Formula	Symmetry	Method	Formation energy [eV per atom]
GaRu<sub>3</sub>C	Pm-3m	HSE	-0.1